Computed values

- amorphous 3:1:1 indium-gallium-zinc oxide, O atom (bonded to 2 In and 1 Ga; 2.62 Å from the defect) at interstitial H (charge -1; as H on metal; nearest metals In at 1.8 Å, In at 2.2 Å, Ga at 2.6 Å, In at 2.8 Å and In at 3.4 Å): r2SCAN meta-GGA (remark: not checked against measurements; a learned potential made the glass; usually not the lowest form at this charge; includes a lasting rearrangement of the glass; without the cell's charged background, about 0.2 eV higher per unit of positive charge; with the core hole its sign may differ) initial-state oxygen 1s core-electron binding energy minus its mean value in the film without defects -0.29 eV, ΔEB(O 1s, initial state) with respect to the same site in the defect-free cell -0.14 eV
- amorphous In-Ga-Zn oxide (In:Ga:Zn = 4:2:3), O atom (bonded to 4 In; 3.42 Å from the defect) at interstitial H (charge -1; as a hydroxyl; nearest metals In at 2.6 Å, In at 2.7 Å, In at 3.0 Å, Zn at 3.0 Å and In at 3.2 Å): r2SCAN meta-GGA (remark: not checked against measurements; a learned potential made the glass; metals trap two of the electrons, and in HSE06 such forms are almost never as stable as charge +1; without the cell's charged background, about 0.2 eV higher per unit of positive charge; with the core hole its sign may differ) initial-state oxygen 1s core-electron binding energy minus its mean value in the film without defects -0.30 eV, ΔEB(O 1s, initial state) with respect to the same site in the defect-free cell 0.14 eV